First-principles data

CdNa6Te4 [P63mc] | r²SCAN+rVV10 | frequency of the lowest Γ-point optical mode 31 cm⁻¹ | highest zone-centre phonon wavenumber with the longitudinal-optical (LO) correction 218 cm⁻¹ | average frequency ω_avg of the polar lattice vibrations 112 cm⁻¹
MgF2 [C2/m] | r²SCAN+rVV10 | frequency of the lowest Γ-point optical mode 37 cm⁻¹ | highest zone-centre phonon wavenumber with the longitudinal-optical (LO) correction 633 cm⁻¹